{"compound": "film of fcc Ag(100) on monoclinic Ga2Se3(010)", "method": "r2SCAN+rVV10", "remark": "this method failed a lab check: work of separation", "ideal work of separation [J/m2]": 0.990}
{"compound": "Si0.25Ge0.6875Sn0.0625/Ge on Ge(110)", "method": "HSE06 + spin-orbit coupling", "Ec(Ge) - Ec(Si0.25Ge0.6875Sn0.0625) [eV]": -0.0278, "Ev(Si0.25Ge0.6875Sn0.0625) - Ev(Ge) [eV]": -0.0898, "calculated band gap Eg of Si0.25Ge0.6875Sn0.0625 [eV]": 0.834, "calculated band gap Eg of Ge [eV]": 0.716}
{"compound": "Cr3Si–InGaAs2(110) interface", "method": "r2SCAN with HSE06 band edges", "remark": "this method failed a lab check: a barrier's change between two contacts on one III–V crystal; this method failed a lab check: a barrier's change between two nitrides or other such compounds on Si or Ge", "electron barrier height [eV]": -0.190, "hole barrier height [eV]": 0.709}
{"compound": "hexagonal ZnO(11-20) on 1:2 ordered perovskite Ba3MgNb2O9(0001)", "method": "r2SCAN+rVV10 with HSE06 band edges", "Ev(ZnO) - Ev(Ba3MgNb2O9) [eV]": 0.828, "Ec(ZnO) - Ec(Ba3MgNb2O9) [eV]": -0.909}
{"compound": "orthorhombic Nb3B4(001) on top of hexagonal AlN(10-10)", "method": "r2SCAN+rVV10 with HSE06 band edges", "remark": "this method failed a lab check: a barrier's change between two metals on one substrate", "electron barrier height [eV]": 2.14, "hole barrier height [eV]": 3.50}
{"compound": "hexagonal MoS2(0001) on PbFCl-type LaSF(001)", "method": "r2SCAN+rVV10 with HSE06 band edges", "Ev(MoS2) - Ev(LaSF) [eV]": 1.10, "Ec(MoS2) - Ec(LaSF) [eV]": 0.196}
{"compound": "film of orthorhombic Cu3Ge(100) on fcc Cu(111)", "method": "r2SCAN+rVV10", "ideal work of separation [J/m2]": 2.99, "shortest distance across the interface [Å]": 2.54, "contact potential difference [eV]": -0.0924}
{"compound": "Fddd TiGe2(001) on R-3m Bi2Se3(0001)", "method": "r2SCAN+rVV10", "remark": "this method failed a lab check: work of separation", "ideal work of separation [J/m2]": 0.646}
{"compound": "hexagonal Ni3N(0001) on top of cubic CaO(100)", "method": "r2SCAN+rVV10 with HSE06 band edges", "remark": "this method failed a lab check: a barrier's change between two metals on one substrate", "electron barrier height [eV]": 1.82, "hole barrier height [eV]": 3.50}
{"compound": "film of monoclinic BiVO4(010) on trigonal SrSb2O6(10-12)", "method": "r2SCAN+rVV10", "ideal work of separation [J/m2]": 1.07, "shortest distance across the interface [Å]": 2.07, "interfacial dipole [eV]": -0.113}
{"compound": "film of tetragonal WO3(001) on monoclinic HfZrO4(001) [ferroelectric hafnia (100)]", "method": "r2SCAN+rVV10", "ideal work of separation [J/m2]": 0.685, "shortest distance across the interface [Å]": 2.38, "interfacial dipole [eV]": -1.23}
{"compound": "Fm-3m Pd(100) on R-3m Ca2PI(10-14)", "method": "r2SCAN+rVV10", "remark": "this method failed a lab check: work of separation", "ideal work of separation [J/m2]": 2.00}
{"compound": "Ga3O3(PO4)", "space_group": "R3m, No. 160", "method": "r2SCAN meta-GGA", "modulus of rigidity (G) [GPa]": 68, "elastic modulus [GPa]": 179}
{"compound": "film of rhombohedral TlErS2(0001) on rhombohedral RbErS2(0001)", "method": "r2SCAN+rVV10", "ideal work of separation [J/m2]": 1.01, "shortest distance across the interface [Å]": 3.24, "interfacial dipole [eV]": 3.41}
{"compound": "WSeTe on PbFI", "method": "r2SCAN+rVV10 with HSE06 band edges", "Ec(WSeTe) - Ec(PbFI) [eV]": 1.03}
{"compound": "Ge/Al0.6875Ga0.3125As heterostructure grown on AlAs(110)", "method": "HSE06 + spin-orbit coupling", "Ev(Ge) - Ev(Al0.6875Ga0.3125As) [eV]": 1.06, "calculated band gap Eg of Ge [eV]": 0.670, "calculated band gap Eg of Al0.6875Ga0.3125As [eV]": 1.97}
{"compound": "film of cubic NiAl(110) on CsCl-type PrCd(110)", "method": "r2SCAN+rVV10", "ideal work of separation [J/m2]": 2.29, "shortest distance across the interface [Å]": 2.65, "contact potential difference [eV]": 1.47}
{"compound": "film of TiSi2(021) [Cmcm] on trigonal CaI2(0001)", "method": "r2SCAN+rVV10", "remark": "this method failed a lab check: work of separation", "ideal work of separation [J/m2]": 0.224}
{"compound": "Fm-3m ZrO2(110) on R-3m NaHF2(11-20)", "method": "r2SCAN+rVV10", "ideal work of separation [J/m2]": 1.35, "shortest distance across the interface [Å]": 1.01, "interfacial dipole [eV]": -0.167}
{"compound": "film of fcc Au(111) on fergusonite PrNbO4(22-1)", "method": "r2SCAN+rVV10", "shortest distance across the interface [Å]": 2.17, "interfacial dipole [eV]": 0.522}
{"compound": "amorphous SiO2/HfO2 with an oxide layer of 50% Ce and 50% La", "method": "r2SCAN meta-GGA", "remark": "a learned potential made the glass", "threshold voltage shift ΔVth [V]": -0.572, "thickness increment Δt [Å]": 2.98}
{"compound": "α-Zn2SiO4(21-31) on rhombohedral SnSb2Te4(0001)", "method": "r2SCAN+rVV10 with HSE06 band edges", "Ev(Zn2SiO4) - Ev(SnSb2Te4) [eV]": -2.54, "Ec(Zn2SiO4) - Ec(SnSb2Te4) [eV]": 2.09}
{"compound": "film of marcasite-type CuSe2(010) on tetragonal Hf5Te4(110)", "method": "r2SCAN+rVV10", "ideal work of separation [J/m2]": 1.19, "shortest distance across the interface [Å]": 2.57, "contact potential difference [eV]": 1.77}
{"compound": "Cd4OS3", "space_group": "P-43m, No. 215", "method": "r2SCAN meta-GGA", "ρ [g/cc]": 5.12, "formation energy with respect to competing phases [meV atom⁻¹]": 68, "atomization energy per atom [eV/atom]": 2.85}